Ge dangling bond (backed by two Si and one Ge) with N in place of the Ge near the interface of SiO2 on relaxed Si0.25Ge0.75(001), 1.4 Å deep in Si0.25Ge0.75, measured from interface 1
functional: HSE
remark: one site in one model; one charge is only metastable; this method missed its lab check
thermodynamic charge transition level ε(+2/+1) referenced to the Si0.25Ge0.75 valence band maximum: -0.38 eV
thermodynamic charge transition level ε(+2/0) referenced to the Si0.25Ge0.75 valence band maximum: -0.96 eV
thermodynamic charge transition level ε(+1/0) referenced to the Si0.25Ge0.75 valence band maximum: -1.54 eV
thermodynamic charge transition level ε(0/-1) referenced to the Si0.25Ge0.75 valence band maximum: 1.01 eV
thermodynamic charge transition level ε(0/-2) referenced to the Si0.25Ge0.75 valence band maximum: 0.99 eV
thermodynamic charge transition level ε(-1/-2) referenced to the Si0.25Ge0.75 valence band maximum: 0.97 eV